First-principles data

## gaseous As(iPr)Cl2, name: dichloro(isopropyl)arsine
ωB97M-V without VV10//ωB97X-D3(BJ) results
electric dipole moment: 2.88 D

## Ar–I pair (neutral atoms, isolated), lowest-energy state found, μ > 0 for I(δ+) polarity
scalar-relativistic r2SCAN results
μ at 2 Å separation: -2.94 D
μ at 2.2 Å separation: -2.46 D
μ at 2.4 Å separation: -1.97 D
μ at 2.6 Å separation: -1.53 D
μ at 2.8 Å separation: -1.13 D
μ at 3 Å separation: -0.82 D

## an isolated pair of neutral P and Hf atoms, lowest electronic state found, positive if the Hf end is positive
scalar-relativistic r2SCAN results
μ at 0.25 Å separation: 3.21 D
μ at 0.3 Å separation: 2.08 D
μ at 0.35 Å separation: 0.82 D
μ at 0.4 Å separation: 2.31 D
μ at 0.45 Å separation: 0.30 D
μ at 0.5 Å separation: 2.69 D

## gaseous InOI, name: iodooxoindium
ωB97M-V without VV10//ωB97X-D3(BJ) results
electric dipole moment: 4.52 D

## gaseous TiMe
PBE0-D3(BJ) results
molecular dipole moment: 1.95 D
highest occupied molecular orbital (HOMO) energy: -4.61 eV
calculated E_gap (HOMO-LUMO): 3.07 eV
vibrational zero-point energy: 85.9 kJ/mol
standard entropy S° at 298 K: 261 J/(mol K)
harmonic frequency of the mode with the highest IR intensity: 496 cm⁻¹

## As–Ir pair (neutral atoms, isolated), lowest-energy state found, μ > 0 for Ir(δ+) polarity
scalar-relativistic r2SCAN results
μ at 0.8 Å separation: -2.41 D
μ at 0.9 Å separation: -1.63 D
μ at 1 Å separation: -0.73 D
μ at 1.1 Å separation: -1.91 D
μ at 1.2 Å separation: -1.95 D
μ at 1.3 Å separation: -1.34 D

## gaseous Ta(CH3)Br4
ωB97X-D3(BJ) results
electric dipole moment: 1.23 D

## Sc–In pair (neutral atoms, isolated), lowest-energy state found, μ > 0 for In(δ+) polarity
scalar-relativistic r2SCAN results
μ at 0.7 Å separation: -2.86 D
μ at 0.8 Å separation: -2.49 D
μ at 0.9 Å separation: -2.83 D
μ at 1 Å separation: -3.55 D
μ at 1.1 Å separation: -4.27 D
μ at 1.2 Å separation: -4.76 D